Experiment gives Sn (I41/amd) a mean surface energy of 0.68 J/m² (solid at melting point). bct Sn(1 0 1) surface in #139 (thickness t = 7.7 Å) was studied in r2SCAN+SOC, where its surface energy equals 0.31 J/m².

The (010) surface of CaLaCuTe3 in P21/m (6.4 Å film) was studied in HSE06, where its surface energy equals 0.65 J/m².

Cs₂Rb₂HgBi₂(112̄0) surface in #166 (thickness t = 12.7 Å) was studied in LDA (remark: doubtful: it includes the strain energy of another functional's geometry), where its surface energy equals 0.22 J/m².

Within PET-MAD-S 1.6 (machine-learned potential), RhGa₃(1 0 0) surface in #136 (thickness t = 16.2 Å) is found to have a surface energy of 1.44 J/m².

In the lab, CeO2 (Fm-3m) shows a mean surface energy of 1.16 J/m² (surface enthalpy, anhydrous surface, averaged over facets, calorimetry on nanoparticles). Within PBEsol+D3(BJ), cubic CeO₂(1 1 1) surface (thickness t = 6.2 Å) (remark: doubtful: it includes the strain energy of another functional's geometry) is found to have a surface energy of 1.22 J/m².

Tl₄InI₅(0 1 0) surface in #71 (thickness t = 13.7 Å) was studied in r2SCAN+rVV10, where its surface energy equals 0.16 J/m².

Cs₂CaCd₂S₄(0 1 0) surface in #12 (thickness t = 4.2 Å) was studied in r²SCAN, where its surface energy equals 0.49 J/m².

The (010) surface of CrGa2Sb2 in Ibam (11.7 Å film) was studied in r²SCAN, where its surface energy equals 0.45 J/m².

ordered PbSe₀.₄Te₀.₆(112̄0) surface in #166 (thickness t = 6.7 Å) was studied in PBEsol, where its surface energy equals 0.51 J/m².

Within MACE-MPA-0 (machine-learned potential), LaAgSb₂(1 0 0) surface in #129 (thickness t = 4.4 Å) is found to have a surface energy of 0.69 J/m².

MgSO₄(1 0 0) surface in #141 (thickness t = 9.9 Å) was studied in SevenNet-0+D3(BJ) (machine-learned potential), where its surface energy equals 0.51 J/m².

Within PBEsol, Cs₂PbSn₂Te₄(0 1 0) surface in #12 (thickness t = 8.8 Å) is found to have a surface energy of 0.28 J/m².

Within HSE06, the (010) surface of Y7Pt2Se2 in Imm2 (22.6 Å film) (remark: doubtful: it includes the strain energy of another functional's geometry) is found to have a surface energy of 1.48 J/m².

Within HSE06, the (10-10) surface of Ti2Si in P63/mmc (15.2 Å film) (remark: doubtful: it includes the strain energy of another functional's geometry) is found to have a surface energy of 2.59 J/m².

Within SevenNet-0 (machine-learned potential), LaNbO₄(0 1 0) surface in #13 (thickness t = 5.7 Å) is found to have a surface energy of 0.76 J/m².

Within LDA, WIr₂Ga(1 1 0) surface in #123 (thickness t = 4.0 Å) (remark: doubtful: it includes the strain energy of another functional's geometry) is found to have a surface energy of 3.19 J/m².